Simulation summary

## Cu15V9O32 (No. 12)
r2SCAN meta-GGA results
density: 5.27 g/cm³
energy above competing phases: 27 meV/atom
cohesive energy: 5.07 eV/atom
states at Fermi level: 0.39 per eV per atom

## Ba8Mo8O31(O2) (No. 1)
r2SCAN meta-GGA results
electronic permittivity by r2SCAN: 3.39

## HgBeO2 (No. 119)
r²SCAN+rVV10 results
volume: 11.9 Å³ per atom

## HfGe2O6 (P-31m)
DFT (PBEsol) results
remark: without LO-TO splitting
highest zone-center phonon: 752 cm⁻¹